First-principles data

We ran rev-vdW-DF2//r2SCAN+rVV10 on the reaction Sn* + PMe3(g) → Sn(PMe3)* at a top Sn atom (originally bonded to 5 O and 1 F) on fluorinated rutile SnO2(110), with 9.3 F per nm² (1.29 nm² cell) (remark: not checked against measurements; a state may be metastable; sensitive to the slab's thickness) and found that its reaction energy of the ligand's uptake is -0.39 eV.
When the etch step (*O)3SiF + HF(g) + NH3(g) → (*O)2SiF2 + *OH + NH3(g) (HF breaking the Si-O back bond, with NH3 as the proton's relay) on a-SiO$_2$, surface OH number density = 4.1 per nm² (initial bond lengths at one Si site: Si–F 1.59 Å, Si–O 1.60, 1.63, 1.63 Å, cell area 1.45 nm²) is calculated with HSE06-D3(BJ)//r2SCAN+rVV10 (remark: r2SCAN+rVV10 missed its lab check on barriers; a better way to the gas may need less; one patch of a glass that a learned potential made; one site of one small amorphous model; the reference surface relaxed to a lower form; the surface is metastable, as it has a lower form), the overall energy barrier, desorption included (largest energy rise from any state to any later state) is 0.75 eV.
We ran r2SCAN+rVV10 on an N atom (in C2H6N; bonded to 2 C, and to Ti of the surface) of the adsorbed product of the step ZrCp(NMe2)3 → Zr(C5H5)(NMe2)2* + NMe2* on bare TiN(100) (coverage 0.86 per nm²) (remark: the program warned about the relaxation's electronic state; the product may have lower forms) and found that its internuclear distance of the nitrogen-carbon bond is 1.44 Å, its N–Ti bond length to the surface is 2.01 Å and its vertical position with respect to the top non-H surface atom prior to adsorption is 2.1 Å.
We ran LDA on perovskite-phase SrZrO$_3$ with Hf occupying 2 of the Zr sites in 8 formula units (one special quasirandom structure relaxed to zero stress, space group P21/m, pseudocubic a ≤ b ≤ c) (remark: the same calculation in r2SCAN+rVV10 missed its lab check) and found that its frequency of the soft mode polarized along a is 110 cm-1, its soft phonon frequency for polarization along b is 151 cm-1, its soft-mode wavenumber along c is 151 cm-1, its proportion of the ionic dielectric response along a arising from the soft phonon is 0.13, its soft-mode fraction of the ionic dielectric constant along b is 0.13 and its soft-mode share of the c-axis lattice permittivity is 0.11.
We ran detailed balance with unit sticking on rev-vdW-DF2 on CHCCHCCO/Rh(100) (remark: this method missed its lab check on binding energies) and found that its base-10 logarithm of the desorption rate constant in s⁻¹ at 200 °C is -42.1, its base-10 logarithm of the desorption rate constant in s⁻¹ at 300 °C is -31.3 and its base-10 logarithm of the desorption rate constant in s⁻¹ at 400 °C is -23.7.
We ran ωB97X-D3(BJ) on the ligand redistribution Nb(CH$_3$)$_3$Cl$_2$(g) + Zn(C$_2$H$_5$)$_2$(g) → Nb(C$_2$H$_5$)(CH$_3$)$_3$Cl(g) + Zn(C$_2$H$_5$)Cl(g) and found that its TS entropy at 298 K and 1 bar relative to the separated reactants, singlet path is -213.3 J/(mol K) and its ZPVE correction to ΔH‡ (singlet path, separated-reactant reference) is 7.1 kJ/mol.
We ran r2SCAN molecular dynamics on the recoil ejection of F from the surface of clean Al(100) + 12.6 F/nm² (outermost surface F, 2-fold coordinated to Al, kicked straight out along the normal, lateral cell area 1.27 nm², 0 K) (remark: not checked against measurements; the fragment may still share charge with the slab where its flight was stopped) and found that its outward E$_{kin}$ of F after escape (estimate for 9.717 eV recoil) is 0.29 eV.
We ran HSE06 on r2SCAN geometries on an In atom (bonded to 6 O at 2.12 to 2.31 Å) in amorphous In-Ga-Zn oxide (In:Ga:Zn = 3:1:1) (defect-free, quenched sample 5) (remark: such values missed their lab check, which had only other elements; a learned potential made the glass) and found that its C_Q(¹¹⁵In) is 181 MHz.
When the reaction SiH3CH3* → SiH2CH3* + H* on Si/Ti-terminated C54-TiSi2(131) (axes a < b < c) is calculated with r2SCAN+rVV10//rev-vdW-DF2 (remark: not checked against measurements), the reaction energy at infinite separation of the adsorbed species is -0.67 eV.
We ran HSE06 + one-dimensional multiphonon theory on F on O's site next to a vacancy of Zn in wurtzite ZnO [P63mc] (net spin 1 μB at charge 0 and 0 μB at charge -1) (remark: from an extrapolated curve; near or past the s-wave limit, so it only shows fast capture; such values missed their lab check badly, and real capture can be far faster) and found that its σ$_p$(T = 300 K) for direct multiphonon capture of a hole at a defect of charge -1 is 5.4e-13 cm², its σ$_p$(T = 150 K) for direct multiphonon capture of a hole at a defect of charge -1 is 9.4e-13 cm², its σ$_p$(T = 450 K) for direct multiphonon capture of a hole at a defect of charge -1 is 4.2e-13 cm², its hole trapping coefficient at 300 K via direct multiphonon emission, trap charge state -1 prior to capture is 4.9e-06 cm³/s and its E$_a$ of the hole-capture cross-section σ$_p$(T) around 300 K (initial charge state q = -1) is -0.02 eV.
We ran HSE06 ΔSCF on r2SCAN+rVV10 geometries on a surface Hf atom (bonded to 6 O, and to O of the adsorbate; 3.1 Å below the adsorbate-free surface's top heavy atom) beside the adsorbed product of the step O-H* + AlMe2(OiPr) → O-AlMe(OiPr)* + CH4 on non-crystalline HfO$_2$ carrying 6.7 OH per nm² of surface (θ = 0.84 nm⁻²) (remark: its lab check passed, but had no case like this; one small patch, and a learned potential made the glass; the product may have lower forms; less sure for a transition metal in a compound) and found that its Hf 4f7/2 binding energy shift relative to the substrate peak is 0.61 eV.
When Si on C's site near the interface of nitrided SiO2 on the polar faces of 4H-SiC (0.4 Å into the 4H-SiC from interface 2, the C face, (000-1), of 4H-SiC against nitrided SiO2, at a site bonded to 1 O + 3 Si) is calculated with HSE06 (remark: one site in one model; a charge may be bound only by the small cell), the integrated spin density in charge state -1 is 1 μB, the nearest-neighbor distance of the Si atom, to O, charge state -1 is 1.620 Å, the IAO partial charge on Si (charge state -1) is 0.41 e and the Hirshfeld spin moment of the Si atom carrying the most spin, charge state -1 is 0.16 μB.